Computed values

With GGA-PBEsol, we obtain for Au5Al (P-62m) a volume of 16.6 Å³ per atom. With PET-OMat-S (machine-learned potential), we obtain for La2RuPtSi6 (Amm2) a transverse speed of sound in a polycrystal of 2.920 km/s and an elastic Debye temperature of 367.2 K.